DFT results

Li2MgIn (Fm-3m) / r2SCAN / enthalpy of formation -0.27 eV per atom
Tl2BiAsTe4 (P2/m), neutral O interstitial (O_i), 32 atoms per supercell / r2SCAN / largest displacement of a host atom 0.728 Å
MgTi2C (P63/mmc), neutral Ti vacancy, 32-atom cell, from the pure elements / LAK (remark: doubtful: it includes the strain energy of another functional's geometry) / energy of formation 4.24 eV
VCr3 (Cmcm) / LDA / DOS within ~0.2 eV of E_F 0.569 states/eV per atom
ZrRhPdAl (I-4m2), neutral Zr vacancy (V_Zr), 32 atoms per supercell / r2SCAN (remark: doubtful: the average over energy may be far from the value at the Fermi level itself, and can even change the other way) / DOS within ~0.4 eV of E_F 0.432 states/eV per atom
SrRh2O6 (P-31m) / rev-vdW-DF2 / net magnetic moment μ 0.23 μB per atom
ordered In0.5Al0.5N(100) surface (Pna21), thickness t = 8.6 Å / TASK / VBM depth below vacuum 5.21 eV
HfCoSi (Pnma), Ag atom occupying a Hf lattice site (Ag_Hf), 1 of 8 replaced / r2SCAN / DOS within ~0.4 eV of E_F 0.642 states/eV per atom
NaPb2O6I (P21/c), F atom occupying an O lattice site (F_O) (site 3 of 3), 1 of 24 replaced / HSE06 (remark: doubtful: a label or description may not fit the structure that was computed) / mean shortest interatomic distance from the doping site 2.117 Å
Ti2VO5 (C2/c), Sn atom occupying a Ti lattice site (Sn_Ti), 1 of 8 replaced / HSE06 / calculated largest E_g near the Fermi energy 0.574 eV / calculated E_LUMO − E_HOMO 0.574 eV / net spin magnetisation per cell 12 μ_B / max. atomic spin moment m_s 2.139 μ_B
lutetium oxyselenide (P63/mmc) / SCAN+rVV10 / hole conductivity effective mass (directional harmonic mean) 0.667 m_0
Cs2RuF2I4 (I4/mmm) / r2SCAN (remark: doubtful) / hole conductivity effective mass (directional harmonic mean) 3.104 m_0
Ca6ZnGa(100) surface (I4/mmm), thickness t = 13.1 Å / SG4 / WF 2.90 eV
Nb2CoNi3 (P63/mmc), (10-10) surface, 12.3 Å film / r2SCAN / DOS within ~0.2 eV of E_F 1.017 states/eV per atom / spin polarization P close to the Fermi level -8.54 % / max. atomic spin moment m_s 1.745 μ_B
Ba3CaMg (Cmcm) / PET-MAD-S 1.6 (machine-learned potential) / enthalpy of formation 0.02 eV per atom
TaPd3 (P21/m) / r2SCAN+SOC / DOS within ~0.4 eV of E_F 0.408 states/eV per atom
BaZn2GaP (I4mm), neutral Ga-on-Zn antisite defect (Ga_Zn), 25 atoms per supercell / OFR2 / DOS within ~0.4 eV of E_F 0.203 states/eV per atom
Hf3Zr3MnSn2 (P-62m) / r2SCAN / enthalpy of formation -0.35 eV per atom
ordered In0.125Ga0.625Al0.25N (P-42m), Sn atom occupying a Ga lattice site (Sn_Ga) (site 1 of 2), 1 of 10 replaced / PBEsol / calculated largest E_g near the Fermi energy 1.456 eV / calculated E_LUMO − E_HOMO 0.000 eV
V5Mo4Rh (P4/mmm), (110) surface, 8.6 Å film / HSE12 / WF 4.71 eV
W2Ir3Zn (P4/mmm), Li atom occupying a Zn lattice site (Li_Zn), 1 of 4 replaced / PBEsol / ΔE_sub 0.33 eV
TaMoS3Se (R3m), neutral Se vacancy (V_Se), 24 atoms per supercell / HSE06+D3(BJ) (remark: doubtful: the cells may differ in a second way, such as a distortion that only some of them made, so their differences needn't come from the stated change) / DOS within ~0.4 eV of E_F 0.313 states/eV per atom
SrInClBr2 (P21/m) / PET-OMAD-S (machine-learned potential) / atomic volume 32.7 A^3/atom
Sc2Ti2N3 (P-1), S atom occupying a N lattice site (S_N) (next to 3 Sc and 3 Ti), 1 of 15 replaced / HSE06 (remark: doubtful: it includes the strain energy of another functional's geometry) / ΔE_sub 1.85 eV